DFT results

Calculations on Zn₂B₂O₅ (space group Cm) (wavelength: 532) with crystal optics for second-harmonic generation (r2SCAN+rVV10's bands, shifted to HSE06's gap) yield a SHG walk-off angle (best PM direction, 532 nm fundamental) of 1.9 deg, a birefringence (λ = 532 nm) of 0.091 and a shortest phase-matched second-harmonic wavelength of 244 nm. With crystal optics for second-harmonic generation (r2SCAN's bands, shifted to HSE06's gap), we obtain for PON (space group Pna21) (wavelength: 532) a SHG walk-off angle (best PM direction, 532 nm fundamental) of 2.8 deg, a birefringence (λ = 532 nm) of 0.171 and a shortest phase-matched second-harmonic wavelength of 187 nm. Calculations on Zn(BrO₃)₂ (space group P3) (wavelength: 532) with crystal optics for second-harmonic generation (r2SCAN+rVV10's bands, shifted to HSE06's gap) yield a SHG walk-off angle (best PM direction, 532 nm fundamental) of 10.2 deg, a birefringence (λ = 532 nm) of 0.249 and a shortest phase-matched second-harmonic wavelength of 235 nm. Calculations on Zn₂(BO₃)(OH) (space group P2₁) (wavelength: 532) with crystal optics for second-harmonic generation (r2SCAN+rVV10's bands, shifted to HSE06's gap) yield a SHG walk-off angle (best PM direction, 532 nm fundamental) of 3.6 deg, a birefringence (λ = 532 nm) of 0.102 and a shortest phase-matched second-harmonic wavelength of 252 nm.